Calculated properties

When Bi2RaO6 [P-31m] is calculated with DFT (PBEsol), the lowest optical phonon at the zone centre (negative if imaginary) is 69.23 cm⁻¹, the mean electronic relative permittivity is 4.388 and the long-wavelength refractive index (mean over directions) is 2.095.
We ran DFT (PBEsol) on PtGe [P213] (remark: doubtful) and found that its density of states within about 0.2 eV of the Fermi level is 0.355 states/eV per atom.
When CdHf2N [Cmcm] is calculated with optB88-vdW, the density of states within about 0.2 eV of the Fermi level is 0.462 states/eV per atom.
When Ag3K3P2 [R-3m] is calculated with DD-r2SCANH+SOC, the calculated smallest direct gap is 2.121 eV.
When Au3RhIr2Fe6 [C2/m] is calculated with PET-OMat-S (machine-learned potential), the bulk modulus is 161 GPa.
We ran DFT (PBEsol) on ZnAu2Cu [I-4m2] and found that its density of states within about 0.2 eV of the Fermi level is 0.297 states/eV per atom, its mean Fermi velocity is 11.10 10⁵ m/s, its shear modulus (Hill average) is 16.16 GPa, its Young's modulus (Hill average) is 46.88 GPa, its elastic constant C11 is 167.5 GPa and its elastic constant C12 is 166.9 GPa.
We ran PET-OMat-S (machine-learned potential) on Zn5S2Se2Te [I-4m2] and found that its formation energy is -0.7 eV per atom.
When MnBi2CuO6 [C2/m] is calculated with hybrid DFT (HSE06) (remark: not the ground state), the calculated band gap is 2.0 eV.